- RbCr2Cl6 (rubidium chromium chloride) [I-4]: r2SCAN+U average volume per atom 24.8 Å³/atom
- BeV2O4 [Fd-3m]: GGA-PBE calculated E_gap 0.00 eV
- CrReO4F2 [P1]: r2SCAN+U maximum local moment m_max 2.31 μ_B, volume magnetization μ0M 0.00 T, energy by which FM order is favored over the best competing order -15 meV per magnetic atom
- V2O3(OH) [Pm]: r2SCAN+U net magnetization 0.43 Bohr magnetons per atom
- FePdSb4 (iron palladium antimonide) [P2/m]: r²SCAN ΔEf -0.14 eV/atom
- K3Mn2P2F [P4/nmm]: r²SCAN maximum local moment m_max 3.85 μ_B, volume magnetization μ0M 0.00 T, energy by which FM order is favored over the best competing order -493 meV per magnetic atom
- LuAgS2 (lutetium silver sulfide) [R-3m]: r²SCAN bulk elastic modulus 73 GPa
- Al3B2P3O12(PO4)2 [I-4]: r²SCAN ΔEf -2.68 eV/atom